Crystal & System & Method & Remark & Most stable defect charge state at the valence-band edge of 4H-SiC [e] & Equilibrium defect charge with E$_{F}$ aligned to the bottom of the conduction band of 4H-SiC [e] \\
\hline
vacancy on the C sublattice near the nitrided SiO$_{2}$/4H-SiC interface on the polar faces & 6.4 Å into the 4H-SiC from interface 1, the Si face, (0001), of 4H-SiC against nitrided SiO2, at a site bonded to 4 Si & TASK & one site in one model; shallow levels aren't counted & 2 & -2 \\